Within transition-state theory on r2SCAN+rVV10, H2 adsorbed on (110) face of tungsten with a half monolayer of atomic oxygen adsorbed in threefold hollow positions (2×1 periodicity) (1.13 nm² cell, gas at 10 Pa) (remark: not checked against measurements) is found to have a base-10 logarithm of the equilibrium fractional coverage of the intact adsorbate at 250 °C, without reactions of -6.5.
Mo(CO)6 adsorbed on a full inhibitor layer of 1,3-dimethylimidazol-2-ylidene (bound by IMe → C5H7N2* + ½ H2; 2.6 per nm²), less one molecule per cell, on bare molybdenum(110) (1.54 nm² cell, gas at 10 Pa) was studied in transition-state theory on r2SCAN+rVV10 (remark: not checked against measurements; with estimated vibrations), where its base-10 logarithm of the equilibrium fractional coverage of the intact adsorbate at 250 °C, without reactions equals -9.4.
Within transition-state theory on r2SCAN+rVV10, Hf(NO3)4 adsorbed on a-SiO₂ slab with 4.1 surface OH per nm² (1.45 nm² cell, gas at 10 Pa) (remark: not checked against measurements; one patch of a glass that a learned potential made; the slab has a lower form) is found to have a base-10 logarithm of the equilibrium fractional coverage of the intact adsorbate at 250 °C, without reactions of -2.4.
Within transition-state theory on optB88-vdW//r2SCAN+rVV10, tetrakis(dimethylamido)hafnium adsorbed on a full inhibitor layer of ethanethiol (bound by EtSH → C2H5S* + ½ H2; 6.1 per nm²), less one molecule per cell, on bare copper(111) (1.48 nm² cell, gas at 10 Pa) (remark: not checked against measurements; with estimated vibrations) is found to have a base-10 logarithm of the equilibrium fractional coverage of the intact adsorbate at 250 °C, without reactions of -6.9.
Tetrakis(dimethylamido)hafnium adsorbed on a full inhibitor layer of butylphosphonic acid (bound by BuPO3H2 → PC4H10O3* + ½ H2; 5.6 per nm²) on bare (100) face of TiN (1.78 nm² cell, gas at 10 Pa) was studied in transition-state theory on optB88-vdW//r2SCAN+rVV10 (remark: not checked against measurements; its electronic state is in doubt; with estimated vibrations), where its base-10 logarithm of the equilibrium fractional coverage of the intact adsorbate at 250 °C, without reactions equals -9.0.
Mo(CO)6 adsorbed on a full inhibitor layer of bis(dimethylamino)dimethylsilane (bound by SiMe2(NMe2)2 + H* → SiC4H12N* + C2H7N; 1.8 per nm²), less one molecule per cell, on amorphous Al2O3 with 7.2 OH per nm² (1.11 nm² cell, gas at 10 Pa) was studied in transition-state theory on ωB97M-V//r2SCAN+rVV10 (remark: not checked against measurements; one patch of a glass that a learned potential made; the slab has a lower form; with estimated vibrations), where its base-10 logarithm of the equilibrium fractional coverage of the intact adsorbate at 250 °C, without reactions equals -5.3.
Within transition-state theory on r2SCAN+rVV10, tricarbonyl(1,3-cyclohexadiene)ruthenium adsorbed on a full inhibitor layer of ethanol (bound by EtOH → C2H5O* + ½ H2; 5.7 per nm²), less one molecule per cell, on bare Ru(0001) (1.57 nm² cell, gas at 10 Pa) (remark: not checked against measurements; it binds more strongly between the inhibitors; with estimated vibrations) is found to have a base-10 logarithm of the equilibrium fractional coverage of the intact adsorbate at 250 °C, without reactions of -8.4.
Tetrakis(dimethylamido)zirconium adsorbed on a full inhibitor layer of bis(dimethylamino)dimethylsilane (bound by SiMe2(NMe2)2 + H* → SiC4H12N* + C2H7N; 2.3 per nm²), less one molecule per cell, on hydroxylated m-ZrO₂(-111) with 4.5 bridging OH/nm² (1.33 nm² cell, gas at 10 Pa) was studied in transition-state theory on r2SCAN+rVV10 (remark: not checked against measurements; with estimated vibrations), where its base-10 logarithm of the equilibrium fractional coverage of the intact adsorbate at 250 °C, without reactions equals -1.9.
Within transition-state theory on rev-vdW-DF2//r2SCAN+rVV10, HfCl4 adsorbed on a full inhibitor layer of butanethiol (bound by BuSH → C4H9S* + ½ H2; 6.1 per nm²), less one molecule per cell, on bare cobalt(0001) (1.47 nm² cell, gas at 10 Pa) (remark: not checked against measurements; with estimated vibrations) is found to have a base-10 logarithm of the equilibrium fractional coverage of the intact adsorbate at 250 °C, without reactions of -9.8.
(2,4-dimethylpentadienyl)(ethylcyclopentadienyl)ruthenium adsorbed on amorphous Si₃N₄, surface groups: 4.3 NH₂/nm² + 4.3 NH/nm² (1.16 nm² cell, gas at 10 Pa) was studied in transition-state theory on ωB97M-V//r2SCAN+rVV10 (remark: not checked against measurements; one patch of a glass that a learned potential made; the slab has a lower form), where its base-10 logarithm of the equilibrium fractional coverage of the intact adsorbate at 250 °C, without reactions equals -4.5.
HfCl4 adsorbed on a full inhibitor layer of butanethiol (bound by BuSH + OH* → C4H9S* + H2O; 3.1 per nm²), less one molecule per cell, on a-Ta₂O₅ slab with 4.7 surface OH per nm² (1.27 nm² cell, gas at 10 Pa) was studied in transition-state theory on HSE06-D3(BJ)//r2SCAN+rVV10 (remark: not checked against measurements; one patch of a glass that a learned potential made; the slab has a lower form; with estimated vibrations), where its base-10 logarithm of the equilibrium fractional coverage of the intact adsorbate at 250 °C, without reactions equals 0.0.
Trimethoxy(phenyl)silane adsorbed on a-HfO₂ slab with 6.7 surface OH per nm² (1.19 nm² cell, gas at 10 Pa) was studied in transition-state theory on r2SCAN+rVV10 (remark: not checked against measurements; includes a surface proton's move; one patch of a glass that a learned potential made), where its base-10 logarithm of the equilibrium fractional coverage of the intact adsorbate at 250 °C, without reactions equals -2.0.